Formula & System & Functional & Remark & Result \\
\hline
fcc Cu(111) with a p(1×1) O overlayer at 1 ML coverage & primitive surface cell & LAK + Boltzmann transport & the same calculation in r2SCAN missed its lab check; the layer's order was imposed; the layer has no moiré or disorder to scatter from & surface diffuseness 1 − p (0 = fully specular) 0.203; dρ/d(1/t) per surface in the thick-film limit 2.38 μΩ cm nm \\
F/Rh(100) (fcc) with one F adatom per cell & 116 Å² surface cell & LAK + Boltzmann transport & the same calculation in r2SCAN missed its lab check & surface diffuseness 1 − p (0 = fully specular) 0.539; dρ/d(1/t) per surface in the thick-film limit 3.56 μΩ cm nm; diffuse scattering cross section per defect 11.5 Å²; ρt (defective) − ρt (clean), scaled to an areal defect density of 1 nm⁻² 0.76 μΩ cm nm \\
Si-terminated fluorite-type CoSi$_{2}$(111) with one Ru adatom per surface cell & cut with its top layer 0.77 Å above the next (Co) layer, 147 Å² surface cell & LAK + Boltzmann transport & the same calculation in r2SCAN missed its lab check on pure metals & surface diffuseness 1 − p (0 = fully specular) 0.694; dρ/d(1/t) per surface in the thick-film limit 13.22 μΩ cm nm; diffuse scattering cross section per defect 58.1 Å²; ρt (defective) − ρt (clean), scaled to an areal defect density of 1 nm⁻² 11.08 μΩ cm nm \\
CsCl-type RuAl(110) with one adsorbed Ti atom per cell & 101 Å² surface cell & r2SCAN + Boltzmann transport & this method missed its lab check on pure metals & surface diffuseness 1 − p (0 = fully specular) 0.600; resistivity size-effect coefficient per surface, Δρ × t, thick-film limit, average over current directions 6.54 μΩ cm nm; surface-scattering contribution to the resistivity–thickness product per surface, thick-film limit, current along [001] 2.30 μΩ cm nm; surface-scattering contribution to the resistivity–thickness product per surface, thick-film limit, current along [1$\bar{1}$0] 10.78 μΩ cm nm; diffuse scattering cross section per defect 19.0 Å²; ρt (defective) − ρt (clean), scaled to an areal defect density of 1 nm⁻² 2.07 μΩ cm nm \\
Si-terminated C54 TiSi2(010) with a flat, clean surface & cut with its top layer 0.72 Å above the next (Ti) layer, primitive surface cell, with a the shortest axis and c the longest & r2SCAN + Boltzmann transport & this method missed its lab check on pure metals; the bare face reconstructs in a wider cell & surface diffuseness 1 − p (0 = fully specular) 0.258; resistivity size-effect coefficient per surface, Δρ × t, thick-film limit, average over current directions 4.99 μΩ cm nm; surface-scattering contribution to the resistivity–thickness product per surface, thick-film limit, current along [100] 1.72 μΩ cm nm; surface-scattering contribution to the resistivity–thickness product per surface, thick-film limit, current along [001] 8.28 μΩ cm nm; complement of the specularity parameter, 1 - p, before structural relaxation (0 for specular scattering) 0.181; slope of film resistivity versus inverse thickness per surface, thick-film limit, if surface scattering were fully diffuse 19.35 μΩ cm nm \\
single Ti atom adsorbed on the bcc W(100) surface in each periodic cell & 161 Å² surface cell & PBEsol + Boltzmann transport & the same calculation in r2SCAN missed its lab check; the bare face reconstructs in this cell & surface diffuseness 1 − p (0 = fully specular) 0.657; dρ/d(1/t) per surface in the thick-film limit 11.38 μΩ cm nm; diffuse scattering cross section per defect 28.6 Å²; ρt (defective) − ρt (clean), scaled to an areal defect density of 1 nm⁻² 4.94 μΩ cm nm \\
hcp Ru(10$\bar{1}$1) surface with a single Cl adatom per surface supercell & cut with its top layer 0.34 Å above the next, 105 Å² surface cell & LAK + Boltzmann transport & the same calculation in r2SCAN missed its lab check & surface diffuseness 1 − p (0 = fully specular) 0.635; resistivity size-effect coefficient per surface, Δρ × t, thick-film limit, average over current directions 5.71 μΩ cm nm; surface-scattering contribution to the resistivity–thickness product per surface, thick-film limit, current along [1$\bar{2}$10] 5.31 μΩ cm nm; surface-scattering contribution to the resistivity–thickness product per surface, thick-film limit, current along [10$\bar{1}$$\bar{2}$] 6.10 μΩ cm nm; diffuse scattering cross section per defect 11.5 Å²; ρt (defective) − ρt (clean), scaled to an areal defect density of 1 nm⁻² 1.04 μΩ cm nm \\
single Ti atom adsorbed on the bcc Mo(100) surface in each periodic cell & 159 Å² surface cell & LAK + Boltzmann transport & the same calculation in r2SCAN missed its lab check; the bare face reconstructs in this cell & surface diffuseness 1 − p (0 = fully specular) 0.716; dρ/d(1/t) per surface in the thick-film limit 9.63 μΩ cm nm; diffuse scattering cross section per defect 13.2 Å²; ρt (defective) − ρt (clean), scaled to an areal defect density of 1 nm⁻² 1.77 μΩ cm nm \\